First-principles data

Q: What does DFT-r2SCAN give for Co substituting for Zn in ZrZnInAl [Pmmm] (1 in 8)?
A: The ΔE_sub is 0.41 eV.